DFT results

crystal & symmetry & system & theory & remark & result \\
\hline
V2Mo2Cr & Cmcm, orthorhombic & - & DFT (r2SCAN) & - & formation energy -0.04 eV per atom \\
TiRh2Sn2 & Pmmn, orthorhombic & - & DFT (r2SCAN) & - & bare plasma frequency ωpl 2.74 eV; root-mean-square Fermi velocity 3.69 ×10⁵ m/s; interconnect figure of merit ρλ 26.4 ×10⁻¹⁶ Ω m²; smallest principal plasma frequency 1.31 eV; maximum Drude plasma frequency 3.25 eV; resistivity × MFP along the best axis 18.9 ×10⁻¹⁶ Ω m² \\
Sr10CuFe4O20 & I4/m, tetragonal & - & hybrid DFT (HSE06) & - & calculated band gap in one spin channel 2.29 eV \\
PdAu2Sn4 & C2/m, monoclinic & - & DFT (r2SCAN) & - & shear modulus μ 27.8 GPa; elastic modulus 74.7 GPa; Poisson's ratio (μ) 0.35; ρ 10 g/cm3; bulk modulus −V(∂P/∂V) 80.3 GPa; A^U 2.0 \\
Pd4CuGaAs & P4/mmm, tetragonal & - & DFT (r2SCAN) & - & average Bader volume of Pd 16.7 Å^3; average Bader volume of Cu 11.3 Å^3; average Bader volume of Ga 11.8 Å^3; average Bader volume of As 15.2 Å^3 \\
ilmenite magnesium metastannate & - & 119Sn Mössbauer effect & DFT (r2SCAN) & - & isomer shift (IS) at the Sn site relative to CaSnO3 or SnO2 0.21 mm/s; quadrupole splitting ΔEQ of Sn -0.37 mm/s; Vzz at the Sn nucleus 4.50 ×10²¹ V/m²; Sn-site field-gradient asymmetry parameter 0.00 \\
Cs2RbNdF6 & P21/c, monoclinic & - & DFT (r2SCAN) & 4f levels left out & convex hull distance ΔE_hull 24 meV atom⁻¹; ρ 4.31 g/cm3 \\
LaCuSnSe3 & P21/m & - & r2SCAN+rVV10 shifted to the HSE06 gap & - & calculated optical absorption onset relative to Eg 0.46 eV; energy at which direct absorption first reaches 10 per micrometre 2.66 eV; direct optical absorption coefficient α at λ = 589 nm 2.3 per μm; η_max of an ideal 0.5 μm thick solar cell (direct transitions only) 17.1 % \\